Simulation summary

We ran r²SCAN on Os substituting for Fe in Hf4FePt [P4/mcc] (1 in 4) and found that its cell parameter a is 6.402 angstrom, its lattice parameter c is 5.639 angstrom, its average distance from the impurity site to the 10 nearest atoms is 2.740 angstrom and its change in average atomic volume is 1.429 %.